At the transition-state theory on PBEsol with r²SCAN+rVV10's prefactor level, a single Co adatom on a single pseudomorphic layer of Au on Ru(0001) (remark: not checked against measurements; the added element's arrangement is assumed) shows a single-path hopping rate in the most favorable direction at 25 °C of 4.7e+10 s⁻¹ and a single-path hopping rate in the most favorable direction at 100 °C of 1e+11 s⁻¹.
According to transition-state theory on RPBE with r²SCAN+rVV10's prefactor, one adsorbed Ir atom on a (111)-oriented Cu substrate compressed by 1.5% along both in-plane directions (remark: not checked against measurements) has a single-path hopping rate in the most favorable direction at 25 °C of 6.2e+10 s⁻¹.